formula & space group & system & theory & transition level ε(1−/1+) measured from the VBM [eV] & transition level ε(1−/1+) measured down from the CBM [eV] \\
\hline
MgMo$_{3}$S$_{4}$ & #2 & H$_\text{i}$ center & HSE & 1.59 & 0.30 \\